First-principles data

According to DFT-HSE06, a Li atom occupying a Sb lattice site (Li_Sb) in stibnite diantimony trisulfide in No. 62 (Wyckoff position 4c, coordinated by 6 S at an average distance of 2.84 Å) (remark: a lower state may be missing) has a (0/−2) defect level above the top of the valence band of 0.56 eV and a (0/−2) defect level below the bottom of the conduction band of 1.27 eV.
According to RPBE//r2SCAN+rVV10, the removal of one surface atom as GaF(g) on F-covered GaAs(110) at a coverage of 11.8 F atoms/nm², starting from the clean surface (surface area of 1.35 nm² per cell) (remark: not checked against measurements; a rebuilt layer, which a real surface needn't reach; an upper bound) has a removal energy at the easiest site found, with any ligands taken from the surface of 2.32 eV.
At the DFT-PBEsol level, the band of the Ge-H stretch of GeH3 bonded to Ge (one mode per cell) at the reacting site after the step Ge2H6(g) → GeH3* + GeH3* (at two bonded surface atoms (bare Si and bare Ge)) on H-terminated Si(110) (apart from the reaction site) (in-plane cell area of 1.3 nm²) (remark: the product may have lower forms) shows a d_avg of the bonds involved in the stretching mode of 1.533 Å.
According to rev-vdW-DF2, Pt(CH₃)₂(CO)₂* scission to Pt(CH₂)(CH₃)(CO)₂* + H* on Si-terminated PtSi (011) (axis convention b < a < c) precovered by 17.7 Pt nm⁻² (in-plane cell area 1.58 nm²) (remark: this method missed its lab check on clean surfaces' barriers; the surface itself rearranges; only an estimate, as no saddle converged) has an ETS relative to the gas-phase reactant of -1.97 eV.
At the DFT-r2SCAN level, Ga_As defect close to the pseudomorphic Al₀.₂₅Ga₀.₇₅As-on-GaAs(001) interface (0.9 Å into the GaAs from interface 1, at a site bonded to 4 Ga, Fermi level at the VBM of GaAs, against α-Ga and grey As) (remark: one site in one model; not checked against measurements) shows a formation energy of the -2 charge state of 3.15 eV.
According to r2SCAN+rVV10, the etch step *Ni + *F → NiF(g) (the Ni is an adatom, and takes F from the terrace) on Ni(111) bearing 1.2 terrace F per nm² (surface area of 0.83 nm² per cell) (remark: not checked against measurements; a higher saddle may lie on the way; the open-shell product is less sure) has an overall barrier height with desorption, max(Ej − Ei) for state j after state i of 3.56 eV.
At the LAK on r2SCAN geometries level, hexagonal wurtzite-phase CdS, space group P6₃mc (No. 186), with Al on 6.25% of the Cd sites (1.2×10^21 cm^-3) (non-SOC calculation, ordered array of charge-neutral dopants, undoped r2SCAN+rVV10 cell parameters) (remark: not checked against measurements; the Fermi level is uncertain) shows a Fermi energy EF above the conduction-band minimum (CBM) of 1.251 eV.
At the HSE06 on r2SCAN geometries level, Si₃Ge (space group P-4m2) in which Tl replaces 3.12% of the Ge atoms (3.8×10²⁰ cm⁻³) (atomically ordered alloy, neutral dopants on a regular lattice, r2SCAN cell of the dopant-free crystal, SOC off) (remark: this method missed its lab check) shows a Drude effective mass for an equal density of holes in the rigid bands of the undoped host of 0.331 m₀ and a bare plasma frequency ωp of the pristine host under rigid-band p-type doping to the same carrier density of 1.25 eV.